First-principles data

Compound, Symmetry, Theory, Remark, ΔE_mix vs. Immm NiCo₂Si₆ and Immm NiIr₂Si₆ [meV/atom]
Co1 Ir1 Ni1 Si6, Imm2, r²SCAN+rVV10, doubtful: it includes the strain energy of another functional's geometry, 4.735